{"compound": "clean CoSi2(111) surface with Si–Co–Si trilayer termination", "system": "C atom (in C2H5; bonded to 2 H and C, and to Si of the surface; one of 2 alike) of reacted AlEt3 (split into C2H5Al (on Co and Si) and 2 × C2H5 (on Si)), coverage 0.91 per nm²", "method": "r²SCAN+rVV10", "remark": "other products may be lower", "minimum bond distance r_min(C–H) [angstrom]": 1.09, "longest C-H bond distance [angstrom]": 1.10, "interatomic distance between bonded C atoms [angstrom]": 1.52, "C(adsorbate)-Si(surface) bond distance [angstrom]": 1.92, "perpendicular height above the outermost heavy atom of the adsorbate-free substrate [angstrom]": 1.9}
{"compound": "dehydrated amorphous SiO2 with strained, exposed Si sites and 1.4 free OH/nm²", "system": "C atom (in C2H5O; bonded to 2 H, O and C) of reacted Si(OEt)4 (split into C6H15O3Si (on O) and C2H5O (on Si)), coverage 0.69 per nm²", "method": "r²SCAN+rVV10", "remark": "one small patch, and a learned potential made the glass; the surface is metastable, as it has a lower form; other products may be lower", "minimum bond distance r_min(C–H) [angstrom]": 1.09, "longest C-H bond distance [angstrom]": 1.10, "C-O bond distance [angstrom]": 1.43, "interatomic distance between bonded C atoms [angstrom]": 1.51, "perpendicular height above the outermost heavy atom of the adsorbate-free substrate [angstrom]": 0.7}